crystal & symmetry & system & theory & remark & result \\
\hline
SrBa & Pm-3m & - & DFT-HSE06 & - & density of electronic states g(E) within roughly 0.2 eV on either side of the Fermi level 1.319 states/eV per atom; mean Fermi speed 2.701 10⁵ m/s \\
TiTaRu2 & Cmcm & - & r2SCAN+SOC & doubtful: the average over energy may be far from the value at the Fermi level itself, and can even change the other way & density of electronic states g(E) within roughly 0.2 eV on either side of the Fermi level 0.911 states/eV per atom \\
Y2AuO2 & I4/mmm & - & OFR2 & - & density of electronic states g(E) within roughly 0.2 eV on either side of the Fermi level 0.185 states/eV per atom \\
Au5Al & P-62m & - & r2SCAN+SOC & - & density of electronic states g(E) within roughly 0.2 eV on either side of the Fermi level 0.288 states/eV per atom \\
TaMo2Pt & Ama2 & - & LDA (VWN) & - & density of electronic states g(E) within roughly 0.2 eV on either side of the Fermi level 1.083 states/eV per atom \\
CaMgSn & P4/nmm & - & LDA (VWN) & - & density of electronic states g(E) within roughly 0.2 eV on either side of the Fermi level 0.186 states/eV per atom \\
Hf2CS MAX phase & - & - & DFT (LDA) & - & density of electronic states g(E) within roughly 0.2 eV on either side of the Fermi level 0.185 states/eV per atom \\
MgZr3N & Pmmm & uniaxially strained by -2.4% along [100] & r2SCAN+rVV10 & - & density of electronic states g(E) within roughly 0.2 eV on either side of the Fermi level 0.571 states/eV per atom \\
HfTiSi & I4/mmm & - & DFT-PBEsol & - & density of electronic states g(E) within roughly 0.2 eV on either side of the Fermi level 0.845 states/eV per atom; Voigt–Reuss–Hill shear modulus 71.86 GPa; E_VRH 185.0 GPa; c11 188.2 GPa; c12 143.0 GPa; c13 83.86 GPa \\
SrCaCuGa & Amm2 & - & DFT-r2SCAN & - & density of electronic states g(E) within roughly 0.2 eV on either side of the Fermi level 0.783 states/eV per atom; mean Fermi speed 4.212 10⁵ m/s; Drude plasma energy ħω_p averaged over directions 4.286 eV; direction-averaged ρλ 14.87 10⁻¹⁶ Ω m² \\
Zr3FeZn2 & P4/mmm & - & DFT-r2SCAN & - & density of electronic states g(E) within roughly 0.2 eV on either side of the Fermi level 0.597 states/eV per atom; degree of spin polarisation around EF 8.67 %; highest spin moment of any atom 1.771 μB \\
IrRhCdIn & F-43m & - & OFR2 & - & density of electronic states g(E) within roughly 0.2 eV on either side of the Fermi level 0.335 states/eV per atom; mean Fermi speed 6.983 10⁵ m/s \\